| compound | symmetry | method | direct absorption onset at α = 1 μm⁻¹ [eV] | calculated absorption onset relative to the band gap [eV] | direct absorption onset at α = 10 μm⁻¹ [eV] | α_dir(589 nm) [per μm] | ideal solar cell efficiency for a 0.5 μm thick absorber with direct absorption only [%] |
|---|---|---|---|---|---|---|---|
| Na2Sr3Cl8 | C2/m | r2SCAN+rVV10 shifted to the HSE06 gap | 6.64 | 0.10 | 7.38 | 0.00 | 0.0 |
| K3ClF6 | P21/c, No. 14 | r2SCAN shifted to the HSE06 gap | 4.82 | 0.03 | 4.90 | 0.00 | 0.0 |
| orthorhombic lanthanum yttrium oxide | - | r2SCAN shifted to the HSE06 gap | 6.42 | 0.11 | 6.60 | 0.00 | 0.0 |
| La3CeO4Cl4 | Pmm2, No. 25 | r2SCAN+U shifted to the HSE06 gap | 5.69 | 2.16 | 7.35 | 0.00 | 0.0 |
| Ba2Ti4O9F2 | C2/m | r2SCAN shifted to the HSE06 gap | 4.29 | 0.18 | 4.85 | 0.00 | 0.0 |
| CsCePdCl6 | C2, No. 5 | r2SCAN+U shifted to the HSE06 gap | 2.81 | 0.03 | 4.81 | 0.00 | 1.3 |
| InTaF6 | P1 | r2SCAN shifted to the HSE06 gap | 4.90 | 0.06 | 5.12 | 0.00 | 0.0 |
| BaVF5 | P212121 | r2SCAN+U shifted to the HSE06 gap | 4.96 | 1.30 | 7.40 | 0.00 | 0.0 |
| BaB2S4 | R-3c | r2SCAN+rVV10 shifted to the HSE06 gap | 3.99 | 0.10 | 4.11 | 0.00 | 0.0 |
| strontium hexafluoroaurate | P-4m2, No. 115 | r2SCAN+rVV10 shifted to the HSE06 gap | 4.06 | 0.16 | 4.33 | 0.00 | 0.0 |
| Rb2Sb4S7 | P-1, No. 2 | r2SCAN+rVV10 shifted to the HSE06 gap | 2.84 | 0.09 | 3.07 | 0.00 | 6.5 |
| Cs2ReBr5F | I4mm | r2SCAN+rVV10 shifted to the HSE06 gap | 3.21 | 0.35 | 3.25 | 0.00 | 2.0 |
| AlPS4 | C2/m | r2SCAN+rVV10 shifted to the HSE06 gap | 3.50 | 0.51 | 4.09 | 0.00 | 1.3 |
| huntite-type gadolinium aluminum borate | - | r2SCAN shifted to the HSE06 gap | 7.36 | 0.15 | 9.40 | 0.00 | 0.0 |
| BeBrF | P21/c, No. 14 | r2SCAN+rVV10 shifted to the HSE06 gap | 7.14 | 0.29 | 7.70 | 0.00 | 0.0 |
| CsLi2TlCl6 | Cm, No. 8 | r2SCAN+rVV10 shifted to the HSE06 gap | 3.49 | 0.20 | 3.75 | 0.00 | 1.3 |